Simulation summary

With EAM (force field), we obtain for Al2Au (I4/mcm) (+2.25% biaxial strain in the (110) plane, other dimensions held) a strain energy of 10.75 meV per atom and an average in-plane normal stress (+ tensile, − compressive) of 3.947 GPa.
With EAM (force field), we obtain for orthorhombic Mo₆W (Fmmm) (-1% biaxial strain in the (010) plane) a volume of 15.5 Å³/atom.